Relaxed structures from a DFT study of these cases:
- a 2-atom Rh cluster on hydroxylated monoclinic HfO2(-111), with 2.3 terminal OH and 2.3 bridging OH per nm²
- a single Rh adatom on hydroxylated monoclinic HfO2(-111), with 2.3 terminal OH and 2.3 bridging OH per nm²
- a 3-atom Rh cluster on hydroxylated monoclinic HfO2(-111), with 2.3 terminal OH and 2.3 bridging OH per nm²
- a 4-atom Rh cluster on hydroxylated monoclinic HfO2(-111), with 2.3 terminal OH and 2.3 bridging OH per nm²
- a 5-atom Rh cluster on hydroxylated monoclinic HfO2(-111), with 2.3 terminal OH and 2.3 bridging OH per nm²
- a 6-atom Rh cluster on hydroxylated monoclinic HfO2(-111), with 2.3 terminal OH and 2.3 bridging OH per nm²

They can include metastable forms and reference structures, such as a clean host or a free molecule. Learned potentials proposed many of the starting structures, and made any amorphous part.

A slab (H12Hf36O78Rh5, net moment 1 μB), relaxed in r2SCAN+rVV10 with the first 45 atoms held:
131
Lattice="11.8704 0 0 -4.9449 11.0328 0 0 0 29.8" pbc="T T F"
H 5.752 0.768 2.002
H 0.146 4.445 2.002
H 6.412 8.123 2.002
O 6.536 0.736 2.554
O 0.931 4.414 2.554
O 7.197 8.091 2.554
H 7.313 2.318 2.788
H 1.708 5.995 2.788
H -3.897 9.673 2.788
O 7.826 3.063 3.194
O 2.221 6.74 3.194
O -3.384 10.418 3.194
O 10.59 0.437 3.717
O 4.985 4.115 3.717
O -0.62 7.792 3.717
O 4.18 0.523 3.891
O -1.425 4.201 3.891
O 4.84 7.878 3.891
O 1.743 1.993 4.308
Hf 9.5 2.306 4.263
O 8.008 5.67 4.308
Hf 3.895 5.984 4.263
O 2.403 9.348 4.308
Hf -1.71 9.662 4.263
Hf 6.26 0.164 4.484
O 8.253 0.694 4.527
Hf 3.756 2.563 4.467
Hf 0.655 3.842 4.484
O 2.648 4.372 4.527
Hf -1.849 6.241 4.467
Hf 6.92 7.519 4.484
O -2.957 8.05 4.527
Hf 4.416 9.918 4.467
Hf 0.508 0.409 4.787
Hf 6.773 4.087 4.787
Hf 1.168 7.764 4.787
O 5.818 2.115 5.187
O 0.212 5.793 5.187
O 6.478 9.47 5.187
O -0.556 2.245 5.378
O 5.71 5.923 5.378
O 0.105 9.6 5.378
O 8.502 3.201 5.728
O 2.897 6.879 5.728
O -2.708 10.556 5.728
O 3.706 2.759 6.432
O -1.904 6.451 6.431
O 4.354 10.137 6.441
O 6.627 0.156 6.813
O 1.008 3.832 6.784
O 7.269 7.515 6.792
O 6.475 3.97 6.945
O 0.861 7.652 6.937
O 0.204 0.301 6.955
Hf 5.503 1.973 7.294
Hf -0.112 5.658 7.292
Hf 6.126 9.348 7.323
Hf 5.996 5.96 7.546
Hf 0.395 9.636 7.542
O 4.229 0.413 7.614
Hf -0.272 2.287 7.577
O -1.387 4.097 7.59
O 4.879 7.755 7.594
O 9.632 1.685 7.718
Hf 8.523 3.507 7.747
O 4.017 5.356 7.665
Hf 2.908 7.17 7.747
O -1.589 9.037 7.665
Hf -2.696 10.85 7.738
Hf 2.758 3.799 7.967
Hf -2.853 7.471 7.972
Hf 8.397 0.087 8.05
O 1.792 1.799 8.334
O 8.029 5.495 8.331
O 2.414 9.142 8.352
O 7.253 1.955 8.544
O 1.623 5.629 8.511
O -3.972 9.309 8.521
O 4.558 3.014 8.831
O -1.064 6.675 8.849
O 5.154 10.267 8.888
O -0.204 2.654 9.587
O 5.98 6.205 9.588
O 0.349 9.845 9.584
O 8.787 3.629 9.918
O 3.203 7.191 9.897
O -2.382 10.888 9.898
O 2.448 3.674 10.069
O -3.194 7.348 10.081
O 3.029 10.945 10.175
Hf 1.487 1.703 10.456
Hf 7.737 5.383 10.499
Hf 2.113 9.018 10.491
O 5.579 1.385 10.693
Hf 7.576 1.966 10.72
Hf -3.631 9.303 10.737
Hf 4.486 3.213 10.789
O -0.01 5.091 10.796
Hf 1.98 5.615 10.784
Hf -1.113 6.903 10.809
O 6.264 8.719 10.814
O 0.255 0.116 10.851
O 9.692 1.591 10.908
O 6.496 3.769 11.013
O 0.895 7.445 11.021
Hf 5.177 10.547 10.984
Hf -0.606 10.831 11.026
Hf -1.3 3.519 11.102
Hf 4.994 7.11 11.082
O 4.05 5.24 11.425
O -1.593 8.934 11.422
O 3.271 1.67 11.567
O -2.347 5.401 11.583
O 3.823 8.817 11.675
O 0.549 2.768 12.114
O 6.684 6.346 12.136
O 1.053 10.06 12.12
H 1.068 3.579 12.462
H 1.569 10.795 12.515
H 7.186 7.058 12.578
O 7.321 1.429 12.739
O 1.723 4.963 12.722
O -3.847 8.831 12.81
Rh 9.477 1.438 12.998
H 2.531 4.918 13.241
H -2.972 8.744 13.209
H 6.945 2.016 13.4
Rh 4.396 9.904 13.423
Rh -0.126 1.49 13.696
Rh 6.749 10.14 13.907
Rh 10.08 0.443 15.209

A slab (H12Hf36O78Rh5, net moment 5 μB), relaxed in r2SCAN+rVV10 with the first 45 atoms held:
131
Lattice="11.8704 0 0 -4.9449 11.0328 0 0 0 29.8" pbc="T T F"
H 5.752 0.768 2.002
H 0.146 4.445 2.002
H 6.412 8.123 2.002
O 6.536 0.736 2.554
O 0.931 4.414 2.554
O 7.197 8.091 2.554
H 7.313 2.318 2.788
H 1.708 5.995 2.788
H -3.897 9.673 2.788
O 7.826 3.063 3.194
O 2.221 6.74 3.194
O -3.384 10.418 3.194
O 10.59 0.437 3.717
O 4.985 4.115 3.717
O -0.62 7.792 3.717
O 4.18 0.523 3.891
O -1.425 4.201 3.891
O 4.84 7.878 3.891
O 1.743 1.993 4.308
Hf 9.5 2.306 4.263
O 8.008 5.67 4.308
Hf 3.895 5.984 4.263
O 2.403 9.348 4.308
Hf -1.71 9.662 4.263
Hf 6.26 0.164 4.484
O 8.253 0.694 4.527
Hf 3.756 2.563 4.467
Hf 0.655 3.842 4.484
O 2.648 4.372 4.527
Hf -1.849 6.241 4.467
Hf 6.92 7.519 4.484
O -2.957 8.05 4.527
Hf 4.416 9.918 4.467
Hf 0.508 0.409 4.787
Hf 6.773 4.087 4.787
Hf 1.168 7.764 4.787
O 5.818 2.115 5.187
O 0.212 5.793 5.187
O 6.478 9.47 5.187
O -0.556 2.245 5.378
O 5.71 5.923 5.378
O 0.105 9.6 5.378
O 8.502 3.201 5.728
O 2.897 6.879 5.728
O -2.708 10.556 5.728
O 3.72 2.778 6.44
O -1.894 6.47 6.423
O 4.356 10.149 6.445
O 6.637 0.17 6.824
O 1.02 3.826 6.79
O 7.265 7.533 6.783
O 0.862 7.655 6.94
O 0.202 0.308 6.957
O 6.468 3.96 6.955
Hf 5.508 1.975 7.298
Hf -0.107 5.657 7.289
Hf 6.119 9.355 7.326
O -1.39 4.099 7.539
Hf 5.994 5.97 7.53
Hf 0.398 9.65 7.542
O 4.224 0.416 7.561
Hf -0.28 2.294 7.587
O 4.867 7.755 7.568
O 9.623 1.686 7.714
Hf 8.525 3.513 7.735
O 4.026 5.336 7.702
O -1.575 9.049 7.697
Hf -2.694 10.864 7.742
Hf 2.905 7.16 7.753
Hf -2.851 7.487 7.95
Hf 2.757 3.782 7.988
Hf 8.404 0.088 8.07
O 1.777 1.804 8.347
O 8.027 5.515 8.287
O 2.402 9.135 8.356
O 1.62 5.618 8.514
O -3.973 9.325 8.514
O 7.251 1.953 8.598
O -1.074 6.659 8.837
O 4.536 2.895 8.893
O 5.146 10.252 8.909
O -0.215 2.691 9.595
O 5.999 6.27 9.556
O 0.391 10.003 9.587
O 8.851 3.665 9.834
O 3.209 7.179 9.895
O -2.366 10.909 9.898
O -3.181 7.377 10.049
O 2.444 3.678 10.093
O 3.026 10.959 10.189
Hf 7.752 5.413 10.434
Hf 1.471 1.718 10.464
Hf 2.118 9.022 10.482
Hf 7.665 2.013 10.723
Hf -3.628 9.321 10.715
Hf 4.513 3.229 10.839
O 6.496 3.827 10.822
O -0.038 5.085 10.821
Hf 1.962 5.601 10.797
Hf -1.117 6.916 10.791
O 6.263 8.729 10.824
O 0.262 0.124 10.851
O 9.727 1.559 10.921
O 0.884 7.449 10.949
Hf 5.164 10.584 11.019
Hf -1.364 3.518 11.13
Hf 5.003 7.116 11.062
Hf -0.591 10.852 11.081
O 5.717 1.446 11.155
O 4.063 5.235 11.432
O -1.576 8.972 11.41
O 3.263 1.667 11.55
O -2.366 5.455 11.569
O 3.797 8.803 11.668
O 6.696 6.322 12.11
O 1.024 9.943 12.148
O 0.416 2.719 12.179
O 8.568 3.078 12.441
H 0.943 3.506 12.527
H 7.207 7.038 12.537
O 1.707 4.965 12.728
H 1.606 10.526 12.664
O -3.838 8.77 12.768
H 8.109 3.796 12.891
H -2.976 8.735 13.2
H 2.505 4.924 13.262
Rh 4.224 9.897 13.413
Rh 9.037 1.336 13.631
Rh 6.666 10.105 13.716
Rh -0.41 1.433 13.771
Rh 10.071 0.052 15.412

A slab (H12Hf36O78Rh5, net moment 5 μB), relaxed in r2SCAN+rVV10 with the first 45 atoms held:
131
Lattice="11.8704 0 0 -4.9449 11.0328 0 0 0 29.8" pbc="T T F"
H 5.752 0.768 2.002
H 0.146 4.445 2.002
H 6.412 8.123 2.002
O 6.536 0.736 2.554
O 0.931 4.414 2.554
O 7.197 8.091 2.554
H 7.313 2.318 2.788
H 1.708 5.995 2.788
H -3.897 9.673 2.788
O 7.826 3.063 3.194
O 2.221 6.74 3.194
O -3.384 10.418 3.194
O 10.59 0.437 3.717
O 4.985 4.115 3.717
O -0.62 7.792 3.717
O 4.18 0.523 3.891
O -1.425 4.201 3.891
O 4.84 7.878 3.891
O 1.743 1.993 4.308
Hf 9.5 2.306 4.263
O 8.008 5.67 4.308
Hf 3.895 5.984 4.263
O 2.403 9.348 4.308
Hf -1.71 9.662 4.263
Hf 6.26 0.164 4.484
O 8.253 0.694 4.527
Hf 3.756 2.563 4.467
Hf 0.655 3.842 4.484
O 2.648 4.372 4.527
Hf -1.849 6.241 4.467
Hf 6.92 7.519 4.484
O -2.957 8.05 4.527
Hf 4.416 9.918 4.467
Hf 0.508 0.409 4.787
Hf 6.773 4.087 4.787
Hf 1.168 7.764 4.787
O 5.818 2.115 5.187
O 0.212 5.793 5.187
O 6.478 9.47 5.187
O -0.556 2.245 5.378
O 5.71 5.923 5.378
O 0.105 9.6 5.378
O 8.502 3.201 5.728
O 2.897 6.879 5.728
O -2.708 10.556 5.728
O 3.697 2.773 6.435
O -1.906 6.446 6.431
O 4.37 10.139 6.433
O 6.612 0.154 6.81
O 1.019 3.834 6.795
O 7.278 7.505 6.786
O 0.202 0.296 6.945
O 6.471 3.982 6.938
O 0.866 7.657 6.951
Hf 5.473 1.985 7.315
Hf -0.104 5.654 7.283
Hf 6.157 9.333 7.293
Hf -0.268 2.285 7.531
Hf 5.993 5.96 7.546
O 4.218 0.405 7.604
O -1.383 4.089 7.586
O 4.882 7.771 7.578
Hf 0.385 9.644 7.609
O 9.632 1.678 7.695
Hf 8.512 3.5 7.737
O 4.022 5.368 7.693
Hf 2.906 7.185 7.742
O -1.588 9.022 7.686
Hf -2.689 10.834 7.756
Hf 8.36 0.114 7.981
Hf 2.782 3.796 8.012
Hf -2.855 7.47 7.987
O 1.761 1.793 8.342
O 2.447 9.16 8.343
O 8.027 5.472 8.35
O 7.244 1.965 8.514
O 1.628 5.644 8.528
O -3.983 9.296 8.528
O -1.073 6.632 8.834
O 4.537 2.984 8.856
O 5.197 10.308 8.862
O -0.281 2.581 9.573
O 5.998 6.295 9.578
O 0.391 9.884 9.634
O 8.832 3.536 9.902
O 3.224 7.214 9.902
O -2.393 10.856 9.896
O 8.043 0.001 10.094
O 2.425 3.701 10.105
O -3.195 7.335 10.092
Hf 1.45 1.655 10.429
Hf 7.745 5.389 10.487
Hf 2.113 9.042 10.483
Hf 7.579 1.946 10.748
O 5.628 1.369 10.807
O 0.02 5.042 10.843
Hf 2.014 5.641 10.77
Hf -1.098 6.858 10.779
Hf -3.551 9.322 10.812
Hf 5.151 10.57 10.814
O 0.208 0.129 10.921
Hf 4.538 3.21 10.907
O 6.53 3.81 10.891
O 6.314 8.792 10.92
Hf -1.293 3.465 11.032
O 0.917 7.426 10.973
Hf 5.014 7.198 11.053
O -1.488 8.8 11.297
Hf -0.655 10.816 11.274
O 9.647 1.58 11.435
O 3.235 1.663 11.378
O 4.059 5.342 11.476
O -2.35 5.33 11.586
O 3.927 9.025 11.561
O 6.676 6.36 12.122
O 1.174 9.981 12.134
O 0.431 2.754 12.185
H 0.876 3.608 12.38
H 7.17 7.068 12.573
H 1.664 10.64 12.647
O 7.367 1.786 12.84
O 1.854 5.268 12.841
O -3.668 8.721 12.892
H -2.924 8.17 13.173
H 8.191 1.772 13.338
Rh 3.58 3.916 13.335
Rh -2.654 10.515 13.342
Rh 2.283 1.895 13.373
H 1.131 5.538 13.412
Rh 5.535 2.592 13.676
Rh 4.303 0.615 13.993

A slab (H12Hf36O78Rh5, net moment 1 μB), relaxed in r2SCAN+rVV10 with the first 45 atoms held:
131
Lattice="11.8704 0 0 -4.9449 11.0328 0 0 0 29.8" pbc="T T F"
H 5.752 0.768 2.002
H 0.146 4.445 2.002
H 6.412 8.123 2.002
O 6.536 0.736 2.554
O 0.931 4.414 2.554
O 7.197 8.091 2.554
H 7.313 2.318 2.788
H 1.708 5.995 2.788
H -3.897 9.673 2.788
O 7.826 3.063 3.194
O 2.221 6.74 3.194
O -3.384 10.418 3.194
O 10.59 0.437 3.717
O 4.985 4.115 3.717
O -0.62 7.792 3.717
O 4.18 0.523 3.891
O -1.425 4.201 3.891
O 4.84 7.878 3.891
O 1.743 1.993 4.308
Hf 9.5 2.306 4.263
O 8.008 5.67 4.308
Hf 3.895 5.984 4.263
O 2.403 9.348 4.308
Hf -1.71 9.662 4.263
Hf 6.26 0.164 4.484
O 8.253 0.694 4.527
Hf 3.756 2.563 4.467
Hf 0.655 3.842 4.484
O 2.648 4.372 4.527
Hf -1.849 6.241 4.467
Hf 6.92 7.519 4.484
O -2.957 8.05 4.527
Hf 4.416 9.918 4.467
Hf 0.508 0.409 4.787
Hf 6.773 4.087 4.787
Hf 1.168 7.764 4.787
O 5.818 2.115 5.187
O 0.212 5.793 5.187
O 6.478 9.47 5.187
O -0.556 2.245 5.378
O 5.71 5.923 5.378
O 0.105 9.6 5.378
O 8.502 3.201 5.728
O 2.897 6.879 5.728
O -2.708 10.556 5.728
O 3.695 2.784 6.44
O -1.898 6.438 6.431
O 4.362 10.13 6.431
O 6.61 0.159 6.792
O 1.023 3.832 6.814
O 7.273 7.51 6.784
O 0.201 0.297 6.936
O 0.87 7.647 6.944
O 6.469 3.979 6.954
Hf 5.466 1.991 7.324
Hf -0.102 5.649 7.294
Hf 6.151 9.335 7.292
Hf -0.265 2.28 7.543
Hf 0.392 9.636 7.544
O 4.219 0.399 7.593
O -1.376 4.091 7.613
Hf 5.994 5.964 7.576
O 4.877 7.774 7.588
O 9.622 1.682 7.668
Hf 8.514 3.495 7.74
O 4.028 5.36 7.723
Hf 2.917 7.183 7.747
O -1.587 9.034 7.668
Hf -2.697 10.849 7.745
Hf 8.357 0.118 7.972
Hf -2.847 7.477 7.965
Hf 2.791 3.765 8.051
O 8.056 5.476 8.335
O 2.426 9.169 8.332
O 1.753 1.785 8.354
O 7.239 1.954 8.52
O 1.648 5.633 8.544
O -3.982 9.308 8.51
O -1.047 6.689 8.83
O 5.201 10.353 8.849
O 4.491 2.906 8.889
O -0.31 2.494 9.584
O 6.057 6.331 9.584
O 0.376 9.88 9.584
O 8.832 3.531 9.899
O 3.186 7.301 9.917
O -2.401 10.867 9.894
O -3.156 7.353 10.065
O 3.072 11.025 10.081
O 2.369 3.594 10.175
Hf 1.455 1.663 10.493
Hf 7.753 5.381 10.457
Hf 2.135 9.058 10.498
Hf 7.582 1.947 10.742
O -0.024 5.064 10.697
Hf 1.974 5.642 10.726
O 5.606 1.36 10.81
O 6.521 3.794 10.834
Hf -1.117 6.891 10.787
O 6.256 8.771 10.788
Hf -3.624 9.293 10.776
Hf 5.152 10.582 10.809
O 4.087 5.267 10.935
O 0.236 0.09 11.021
Hf 4.524 3.189 10.985
Hf -1.265 3.476 11.027
O 0.892 7.449 11.006
Hf 4.97 7.196 11.098
Hf -0.609 10.785 11.075
O 9.619 1.577 11.422
O -1.557 8.918 11.425
O -2.333 5.351 11.565
O 3.919 9.077 11.583
O 3.161 1.456 11.675
O 0.394 2.704 12.12
O 6.816 6.459 12.106
O 1.076 10.021 12.135
H 0.912 3.432 12.524
H 7.339 7.282 12.456
H 1.577 10.732 12.579
O 7.984 8.625 12.715
O 7.361 1.478 12.812
O 1.714 5.138 12.751
Rh 3.87 5.169 13.039
H 8.229 1.399 13.225
H -3.077 8.568 13.232
Rh 3.698 2.604 13.398
H 1.31 5.72 13.4
Rh 6.178 5.187 13.687
Rh 6.097 2.826 13.875
Rh 4.471 4.134 15.206

A slab (H12Hf36O78Rh5, net moment 1 μB), relaxed in r2SCAN+rVV10 with the first 45 atoms held:
131
Lattice="11.8704 0 0 -4.9449 11.0328 0 0 0 29.8" pbc="T T F"
H 5.752 0.768 2.002
H 0.146 4.445 2.002
H 6.412 8.123 2.002
O 6.536 0.736 2.554
O 0.931 4.414 2.554
O 7.197 8.091 2.554
H 7.313 2.318 2.788
H 1.708 5.995 2.788
H -3.897 9.673 2.788
O 7.826 3.063 3.194
O 2.221 6.74 3.194
O -3.384 10.418 3.194
O 10.59 0.437 3.717
O 4.985 4.115 3.717
O -0.62 7.792 3.717
O 4.18 0.523 3.891
O -1.425 4.201 3.891
O 4.84 7.878 3.891
O 1.743 1.993 4.308
Hf 9.5 2.306 4.263
O 8.008 5.67 4.308
Hf 3.895 5.984 4.263
O 2.403 9.348 4.308
Hf -1.71 9.662 4.263
Hf 6.26 0.164 4.484
O 8.253 0.694 4.527
Hf 3.756 2.563 4.467
Hf 0.655 3.842 4.484
O 2.648 4.372 4.527
Hf -1.849 6.241 4.467
Hf 6.92 7.519 4.484
O -2.957 8.05 4.527
Hf 4.416 9.918 4.467
Hf 0.508 0.409 4.787
Hf 6.773 4.087 4.787
Hf 1.168 7.764 4.787
O 5.818 2.115 5.187
O 0.212 5.793 5.187
O 6.478 9.47 5.187
O -0.556 2.245 5.378
O 5.71 5.923 5.378
O 0.105 9.6 5.378
O 8.502 3.201 5.728
O 2.897 6.879 5.728
O -2.708 10.556 5.728
O 3.707 2.76 6.431
O -1.903 6.452 6.431
O 4.356 10.139 6.441
O 6.628 0.155 6.814
O 1.008 3.832 6.784
O 7.27 7.514 6.792
O 6.475 3.97 6.944
O 0.861 7.652 6.936
O 0.204 0.301 6.955
Hf 5.503 1.971 7.294
Hf -0.114 5.657 7.292
Hf 6.126 9.347 7.324
Hf 5.997 5.959 7.544
Hf 0.395 9.636 7.543
O 4.229 0.413 7.613
Hf -0.272 2.286 7.575
O -1.388 4.097 7.587
O 4.879 7.754 7.592
O 9.633 1.683 7.723
Hf 8.522 3.506 7.746
O 4.017 5.356 7.667
Hf 2.908 7.172 7.745
O -1.589 9.037 7.668
Hf -2.697 10.85 7.739
Hf 2.759 3.799 7.965
Hf -2.853 7.473 7.972
Hf 8.396 0.087 8.051
O 1.791 1.798 8.335
O 8.031 5.492 8.333
O 2.413 9.141 8.354
O 7.252 1.955 8.545
O 1.623 5.63 8.51
O -3.972 9.309 8.521
O 4.558 3.01 8.83
O -1.064 6.675 8.849
O 5.151 10.262 8.89
O -0.208 2.653 9.584
O 5.982 6.204 9.584
O 0.35 9.85 9.585
O 8.791 3.623 9.917
O 3.204 7.189 9.893
O -2.378 10.886 9.899
O 2.45 3.675 10.066
O -3.193 7.348 10.081
O 3.03 10.948 10.175
Hf 1.487 1.704 10.457
Hf 7.74 5.38 10.497
Hf 2.115 9.018 10.492
O 5.581 1.386 10.698
Hf 7.578 1.965 10.725
Hf -3.628 9.302 10.741
O 0.256 0.117 10.835
Hf 4.487 3.213 10.787
O -0.009 5.093 10.789
Hf 1.981 5.615 10.776
Hf -1.113 6.904 10.809
O 6.266 8.716 10.812
O 9.693 1.59 10.935
O 6.496 3.772 11.004
O 0.896 7.446 11.02
Hf 5.184 10.545 10.986
Hf -0.605 10.831 11.028
Hf -1.295 3.518 11.099
Hf 4.996 7.107 11.075
O 4.048 5.24 11.425
O -1.592 8.932 11.422
O 3.271 1.673 11.565
O -2.346 5.398 11.583
O 3.821 8.81 11.675
O 0.551 2.781 12.107
O 6.682 6.343 12.135
O 1.054 10.058 12.121
H 1.075 3.603 12.456
H 1.573 10.784 12.526
H 7.183 7.054 12.578
O 1.721 4.947 12.715
O 7.322 1.465 12.751
O -3.851 8.837 12.812
Rh 9.476 1.496 13.037
H 2.53 4.891 13.23
H -2.982 8.757 13.225
H 6.918 2.047 13.399
Rh 4.354 9.961 13.395
Rh -0.087 1.508 13.687
Rh 6.752 10.179 13.877
Rh 10.071 0.457 15.204

A slab (H12Hf36O78Rh5, net moment 5 μB), relaxed in PBEsol with the first 45 atoms held:
131
Lattice="11.8704 0 0 -4.9449 11.0328 0 0 0 29.8" pbc="T T F"
H 5.752 0.768 2.002
H 0.146 4.445 2.002
H 6.412 8.123 2.002
O 6.536 0.736 2.554
O 0.931 4.414 2.554
O 7.197 8.091 2.554
H 7.313 2.318 2.788
H 1.708 5.995 2.788
H -3.897 9.673 2.788
O 7.826 3.063 3.194
O 2.221 6.74 3.194
O -3.384 10.418 3.194
O 10.59 0.437 3.717
O 4.985 4.115 3.717
O -0.62 7.792 3.717
O 4.18 0.523 3.891
O -1.425 4.201 3.891
O 4.84 7.878 3.891
O 1.743 1.993 4.308
Hf 9.5 2.306 4.263
O 8.008 5.67 4.308
Hf 3.895 5.984 4.263
O 2.403 9.348 4.308
Hf -1.71 9.662 4.263
Hf 6.26 0.164 4.484
O 8.253 0.694 4.527
Hf 3.756 2.563 4.467
Hf 0.655 3.842 4.484
O 2.648 4.372 4.527
Hf -1.849 6.241 4.467
Hf 6.92 7.519 4.484
O -2.957 8.05 4.527
Hf 4.416 9.918 4.467
Hf 0.508 0.409 4.787
Hf 6.773 4.087 4.787
Hf 1.168 7.764 4.787
O 5.818 2.115 5.187
O 0.212 5.793 5.187
O 6.478 9.47 5.187
O -0.556 2.245 5.378
O 5.71 5.923 5.378
O 0.105 9.6 5.378
O 8.502 3.201 5.728
O 2.897 6.879 5.728
O -2.708 10.556 5.728
O 3.697 2.777 6.434
O -1.905 6.449 6.431
O 4.371 10.144 6.432
O 6.611 0.155 6.812
O 1.019 3.837 6.794
O 7.278 7.509 6.786
O 0.205 0.299 6.943
O 6.475 3.984 6.935
O 0.871 7.657 6.95
Hf 5.471 1.982 7.31
Hf -0.103 5.65 7.276
Hf 6.156 9.331 7.286
Hf -0.264 2.291 7.531
Hf 5.996 5.966 7.544
O 4.215 0.404 7.596
O -1.386 4.09 7.573
O 4.879 7.772 7.571
Hf 0.389 9.647 7.607
O 9.635 1.682 7.704
Hf 8.509 3.502 7.736
O 4.025 5.372 7.695
Hf 2.902 7.182 7.743
O -1.587 9.026 7.691
Hf -2.695 10.837 7.758
Hf 8.361 0.118 7.984
Hf 2.785 3.8 8.017
Hf -2.853 7.477 7.989
O 1.754 1.798 8.346
O 2.448 9.159 8.345
O 8.022 5.477 8.351
O 7.246 1.967 8.51
O 1.627 5.641 8.531
O -3.985 9.297 8.527
O 4.538 2.988 8.847
O -1.072 6.629 8.829
O 5.192 10.296 8.858
O -0.282 2.602 9.575
O 6 6.315 9.576
O 0.389 9.877 9.63
O 8.831 3.542 9.901
O 3.223 7.209 9.906
O -2.397 10.858 9.893
O 8.048 0.005 10.092
O 2.432 3.705 10.109
O -3.192 7.341 10.088
Hf 1.44 1.664 10.44
Hf 7.746 5.397 10.483
Hf 2.112 9.039 10.482
Hf 7.578 1.953 10.742
O 5.633 1.366 10.789
Hf 2.019 5.642 10.776
Hf -1.097 6.856 10.772
Hf -3.55 9.332 10.806
Hf 5.143 10.572 10.808
O 0.194 0.139 10.898
Hf 4.549 3.21 10.904
O 6.536 3.817 10.905
O 0.024 5.049 10.86
O 6.315 8.805 10.937
Hf -1.3 3.47 11.035
O 0.92 7.428 10.984
Hf 5.019 7.204 11.059
O -1.485 8.8 11.296
Hf -0.653 10.807 11.262
O 9.635 1.593 11.443
O 3.253 1.653 11.358
O 4.057 5.354 11.503
O 3.928 9.026 11.549
O -2.348 5.336 11.575
O 6.692 6.384 12.112
O 1.183 10.003 12.126
O 0.425 2.773 12.2
H 0.876 3.649 12.382
H 7.195 7.12 12.544
H 1.657 10.724 12.595
O 7.316 1.742 12.832
O 1.846 5.223 12.846
O -3.654 8.692 12.888
H -2.856 8.177 13.128
H 8.141 1.751 13.349
Rh 2.245 1.871 13.27
Rh 3.54 3.888 13.291
Rh -2.713 10.503 13.322
H 1.154 5.516 13.459
Rh 5.487 2.56 13.635
Rh 4.246 0.601 13.947

A slab (H12Hf36O78Rh5, net moment 5 μB), relaxed in rev-vdW-DF2 with the first 45 atoms held:
131
Lattice="11.8704 0 0 -4.9449 11.0328 0 0 0 29.8" pbc="T T F"
H 5.752 0.768 2.002
H 0.146 4.445 2.002
H 6.412 8.123 2.002
O 6.536 0.736 2.554
O 0.931 4.414 2.554
O 7.197 8.091 2.554
H 7.313 2.318 2.788
H 1.708 5.995 2.788
H -3.897 9.673 2.788
O 7.826 3.063 3.194
O 2.221 6.74 3.194
O -3.384 10.418 3.194
O 10.59 0.437 3.717
O 4.985 4.115 3.717
O -0.62 7.792 3.717
O 4.18 0.523 3.891
O -1.425 4.201 3.891
O 4.84 7.878 3.891
O 1.743 1.993 4.308
Hf 9.5 2.306 4.263
O 8.008 5.67 4.308
Hf 3.895 5.984 4.263
O 2.403 9.348 4.308
Hf -1.71 9.662 4.263
Hf 6.26 0.164 4.484
O 8.253 0.694 4.527
Hf 3.756 2.563 4.467
Hf 0.655 3.842 4.484
O 2.648 4.372 4.527
Hf -1.849 6.241 4.467
Hf 6.92 7.519 4.484
O -2.957 8.05 4.527
Hf 4.416 9.918 4.467
Hf 0.508 0.409 4.787
Hf 6.773 4.087 4.787
Hf 1.168 7.764 4.787
O 5.818 2.115 5.187
O 0.212 5.793 5.187
O 6.478 9.47 5.187
O -0.556 2.245 5.378
O 5.71 5.923 5.378
O 0.105 9.6 5.378
O 8.502 3.201 5.728
O 2.897 6.879 5.728
O -2.708 10.556 5.728
O -1.91 6.446 6.446
O 4.366 10.14 6.448
O 3.692 2.773 6.45
O 6.614 0.153 6.827
O 1.024 3.833 6.811
O 7.282 7.507 6.801
O 0.203 0.293 6.962
O 6.47 3.978 6.955
O 0.866 7.654 6.968
Hf 5.472 1.984 7.333
Hf -0.103 5.652 7.297
Hf 6.157 9.333 7.309
O 4.213 0.403 7.628
Hf -0.266 2.285 7.555
O -1.387 4.088 7.605
Hf 5.995 5.961 7.571
O 4.878 7.77 7.598
Hf 0.388 9.643 7.638
O 9.631 1.673 7.711
O 4.023 5.362 7.711
O -1.588 9.017 7.707
Hf 8.506 3.493 7.756
Hf 2.9 7.176 7.761
Hf -2.696 10.828 7.777
Hf 8.359 0.108 8.015
Hf 2.782 3.788 8.048
Hf -2.857 7.464 8.021
O 1.758 1.79 8.377
O 8.025 5.468 8.383
O 2.447 9.155 8.375
O 7.238 1.958 8.553
O 1.623 5.635 8.565
O -3.988 9.291 8.567
O 4.538 2.971 8.9
O -1.068 6.625 8.868
O 5.201 10.299 8.901
O -0.293 2.574 9.612
O 5.992 6.294 9.616
O 0.386 9.878 9.676
O 8.831 3.529 9.939
O 3.226 7.207 9.94
O -2.388 10.855 9.942
O -3.195 7.327 10.138
O 3.096 11.025 10.141
O 2.425 3.688 10.158
Hf 1.446 1.651 10.478
Hf 7.742 5.381 10.534
Hf 2.112 9.033 10.529
Hf 7.574 1.94 10.807
Hf 2.015 5.634 10.829
Hf -1.101 6.844 10.826
O 5.62 1.355 10.864
O 0.021 5.03 10.892
Hf -3.548 9.316 10.874
Hf 5.147 10.56 10.867
O 0.207 0.126 10.986
Hf 4.531 3.201 10.972
O 6.525 3.804 10.951
O 0.915 7.42 11.033
O 6.316 8.785 10.978
Hf -1.3 3.452 11.092
Hf 5.013 7.189 11.114
Hf -0.655 10.8 11.345
O -1.483 8.79 11.359
O 3.224 1.649 11.472
O 9.641 1.572 11.505
O 4.056 5.335 11.539
O 3.923 9.015 11.627
O -2.355 5.319 11.652
O 6.675 6.346 12.186
O 1.182 9.969 12.2
O 0.427 2.748 12.254
H 0.878 3.612 12.454
H 7.174 7.06 12.647
H 1.679 10.634 12.715
O 7.358 1.766 12.909
O 1.845 5.264 12.911
O -3.663 8.663 12.961
H -2.904 8.111 13.235
H 8.188 1.766 13.417
Rh 2.263 1.856 13.444
Rh 3.557 3.896 13.42
Rh -2.674 10.467 13.434
H 1.13 5.553 13.5
Rh 5.526 2.576 13.761
Rh 4.299 0.583 14.08
